Computed values

- the aqueous equilibrium [Sb(OH)3] + C5H8O2 ⇌ [Sb(C5H7O2)(OH)2] + H2O, ligand, in any protonation state: acetylacetonate: DLPNO-CCSD(T)/CBS//B3LYP-D4 plus ωB97M-V/SMD solvation with no outer waters (remark: not checked against measurements, and ωB97M-V/SMD's mean absolute error on binding constants is 8.1 log units) base-10 logarithm of the equilibrium constant at 25 °C -5.2
- clean MgO(100) surface, surface Mg atom (bonded to 5 O, and to Cl of the adsorbate; 0.1 Å above the adsorbate-free surface's top heavy atom; one of 3 alike) beside intact adsorbed BCl3, coverage 0.71 per nm²: PBEsol ΔSCF on r2SCAN+rVV10 geometries (remark: its lab check passed, but had no case like this; its calibration, in a metal, may not carry over; a bond of the surface opens) binding energy E_b of the magnesium 2p3/2 level with respect to the vacuum level of the surface without adsorbates (calibrated to one measured line) 53.91 eV
- surface reaction SiClN(C(CH3)(NCH3))(CH3)(ads) → Me-amd(ads) + SiCl(ads) on NiSi(111) (Ni/Si termination), Me-amd: N,N'-dimethylacetamidinate: rev-vdW-DF2 (remark: this method missed its lab check; no saddle, as the path falls straight to the products) E_a along the proposed path (from the adsorbed reactant) 0.05 eV
- rutile titanium dioxide, V_O defect, charge +1, spin 1/2, about Cs symmetry, nucleus: Ti with 6 O at 1.87 to 2.02 Å, 2.82 Å from the atom with the most spin: HSE (remark: hardly checked against measurements for such a metal; the defect's images may have set the spin's place; much of the isotropic part may be the PAW potential's error; its structure isn't quite that of the measured centre; the orbital term is left out, and may be large) ⁴⁷Ti isotropic hyperfine coupling constant 2.64 MHz